Computed values

Compound & Case & Functional & Remark & Result \\
\hline
surface reaction CH3CH(CH3)NC(CH3)NC(CH3)CH3* + O* ⟶ CH3CH(CH3)NC(CH3)NC(CH2)CH3* + OH* on the Cu(111) slab & - & harmonic transition-state theory on r2SCAN+rVV10//rev-vdW-DF2 & the same calculation in rev-vdW-DF2 missed its lab check on barriers & log10 of the forward rate constant in s⁻¹ at 200 °C, per site at unit coverages 11.8; log10 of the forward rate constant in s⁻¹ at 300 °C, per site at unit coverages 12.0; log10 of the forward rate constant in s⁻¹ at 400 °C, per site at unit coverages 12.2; log10 of the reverse reaction rate per site in s⁻¹ at unit coverages and 300 °C 4.1 \\
α-quartz SiO2 & Si_i, charge +3, spin 1/2, about C1 symmetry, nucleus: O with 2 Si at 1.60 to 1.62 Å, 3.28 Å from the atom with the most spin & HSE06 & this charge is never the stable one & smallest-magnitude principal value of the ¹⁷O hyperfine tensor -4.52 MHz; ¹⁷O principal hyperfine coupling constant (middle by magnitude) -4.59 MHz; ¹⁷O HFC principal value A_ii (greatest in magnitude) -10.8 MHz; A_iso^core(¹⁷O) 1.34 MHz \\
3C-SiC (F-43m) containing 1.8×10²¹ cm⁻³ of substitutional Bi_Si (3.7% of the Si sublattice) & neutral dopants arranged periodically, fixed undoped r2SCAN cell, without spin-orbit interaction & HSE06 on r2SCAN geometries & not checked against measurements & mean energy of the Bi s level in the conduction band (above the valence band edge) 4.63 eV; bottom of the Bi s level in the conduction band (above the valence band edge) 4.50 eV; top of the Bi s level in the conduction band (above the valence band edge) 4.74 eV; filling of the Bi s level in the conduction band 0.0 %; share on Bi of the Bi s level in the conduction band 34 % \\
an isolated pair of neutral Mg and Mn atoms & lowest electronic state found, classical scattering by the repulsive part of the potential, by centre-of-mass energy & scalar-relativistic PBE0 & not checked against measurements & diffusion cross-section Q⁽¹⁾ at E = 100 eV 2.95 Å²; diffusion cross-section Q⁽¹⁾ at E = 300 eV 1.64 Å²; diffusion cross-section Q⁽¹⁾ at E = 1000 eV 0.743 Å²; diffusion cross-section Q⁽¹⁾ at E = 3000 eV 0.340 Å² \\
TiO2 (structure type α-PbO2) with Hf-for-Ti substitution at a level of 1 Hf per 16 f.u. & vanishing stress tensor & PBEsol & the same calculation in r2SCAN+rVV10 missed its lab check; these methods wrongly put other TiO2 phases below rutile; the α-PbO2-type cell's phonons weren't tested & ΔE_tot w.r.t. the rutile-type phase -29.3 meV per formula unit \\
the reaction Me-amd* + CH3CH2OH* → HMe-amd* + CH3CH2O* on Rh(111) & HMe-amd: N,N'-dimethylacetamidine, Me-amd: N,N'-dimethylacetamidinate & r2SCAN+rVV10//rev-vdW-DF2 & the same calculation in rev-vdW-DF2 missed its lab check; the slab's lower magnetic state isn't used & activation barrier with respect to the separately adsorbed reactants 0.20 eV \\
PtCl2(CO)2/SiH4/H2 thermal ALD process for PtSi on Si-terminated PtSi(011) (b < a < c) & doses: 10 Pa for 2 s then 100 Pa for 10 s then 100 Pa for 10 s, with 5 s purges & a mean-field microkinetic model on rev-vdW-DF2 (worse than guessing on published processes) & this model missed its lab check; growth from the precursor alone may be false; the model has no sink for the precursor's carbon, so any that stays limits growth; some by-products' volatility is assumed; saturation is unsure, as dense layers rebuild the surface; no growth of PtSi, with solid SiC favoured; that may be false, as this functional puts deposition too far uphill & net GPC (Pt, 200 °C) 0.10 atoms/nm²; net GPC (Si, 200 °C) 0.10 atoms/nm² \\
gaseous ScOBr⁻ & doublet, anion of: bromooxoscandium & ωB97X-D3(BJ) & - & Hirshfeld charge on Sc 0.06 e; Hirshfeld charge on O -0.63 e; Hirshfeld charge on Br -0.43 e; Hirshfeld N_α − N_β for the Sc atom 0.97; Hirshfeld N_α − N_β for the O atom 0.00; Hirshfeld N_α − N_β for the Br atom 0.03 \\
Mo(110), with half a layer of O in threefold hollows (2×1) & C atom (bonded to 3 H and N; one of 3 alike) of intact adsorbed NMe3, coverage 0.89 per nm² & r2SCAN ΔSCF on r2SCAN+rVV10 geometries & not checked against measurements & core-level C 1s binding-energy shift (relative to C bonded to 3 H and N in gaseous NMe3, after adding the adsorbate-free surface's work function) -0.68 eV; initial-state part of the C 1s shift (relative to C bonded to 3 H and N in gaseous NMe3, after adding the adsorbate-free surface's work function) 1.46 eV; final-state (screening) part of the C 1s shift (relative to C bonded to 3 H and N in gaseous NMe3, after adding the adsorbate-free surface's work function) -2.14 eV \\
a 5-atom Mo cluster on a free monolayer of MoS2, with one top S in 16 missing & lowest form found, unreacted with the surface & r2SCAN+rVV10 & this method missed its lab check & energy per atom above the bulk-metal reference 2.22 eV; energy released per atom on forming the adsorbed cluster from free gas-phase atoms (positive if exothermic) 3.77 eV \\
amorphous InGaZnO4 of low density (5.53 g/cm³) & O atom (bonded to 1 In, 2 Ga and 1 Zn; 3.46 Å from the defect) at an O vacancy holding two H (charge +2; as one H on metal and a hydroxyl; the missing O was bonded to 1 In and 2 Ga; nearest metals Ga at 1.7 Å, In at 2.2 Å, Ga at 2.5 Å, Zn at 3.0 Å and Ga at 3.5 Å) & LAK on r2SCAN geometries & such values missed their lab check; a learned potential made the glass & electric quadrupole coupling constant C_Q of the O-17 nucleus 2.09 MHz \\
antipolar orthorhombic (Pbca) ZrO2 doped with 6.25 cat.% Al, charge-compensated by oxygen vacancies on 1.56% of the O sites & in-plane lattice fixed to the polar phase's (001) plane at +3% biaxial strain, most stable orientation of this phase, one Zr30Al2O63 special quasirandom structure & HSE06 on r2SCAN+rVV10 geometries & not checked against measurements & energy relative to the monoclinic film 137.2 meV per formula unit \\
gas-phase reaction SiHBr3 → SiBr2 + HBr & - & r2SCAN-D4//PBE0-D3(BJ) & not checked against measurements & ΔH_r(T = 298 K) 226.4 kJ/mol \\
chlorine-passivated Si(100)-2×1 surface with a single Cl on every dimer atom & N atom (bonded to 2 H and C, and to Si of the surface; donating an H bond to Cl) of intact adsorbed BuNH2, at a coverage of 0.85/nm² & r2SCAN+rVV10 & - & bonded N–H distance 1.02 Å; bonded N–C distance 1.50 Å; interatomic distance of the N-Si bond (adsorbate to substrate) 1.95 Å; H···acceptor distance of the hydrogen bond donated to Cl 2.48 Å; z coordinate relative to the highest non-hydrogen atom of the slab without adsorbate 0.0 Å \\
the reaction SiBr2I2* → SiBr2I* + I* on Si-terminated NbSi2(10-12) & - & rev-vdW-DF2 & - & Si-I bond length in the transition state (breaking bond) 2.80 Å; transition-state imaginary-mode wavenumber with immobile slab atoms, sign dropped 22 cm-1; net atomic Bader charges summed over the adsorbate in the transition state -0.32 e; zero-point energy correction to the forward activation energy -0.02 eV \\
CHCHCH* -> CHCHC* + H* on δ-Ni2Si(100) with Ni termination, in the b < a < c setting & - & rev-vdW-DF2 & this method missed its lab check & activation energy (E_a) relative to the adsorbed reactant state 0.65 eV \\